With DFT-PBEsol, we obtain for LiBiZrTiO$_6$ in #8 (remark: doubtful: it includes the strain energy of another functional's geometry) a formation energy of -2.49 eV atom⁻¹.